{"compound": "tetragonal ordered PbZr₀.₅Ti₀.₅O₃", "space_group": "P4/mmm, #123", "system": "at 5 GPa", "method": "GGA-PBE", "volume [Å³ per atom]": 13}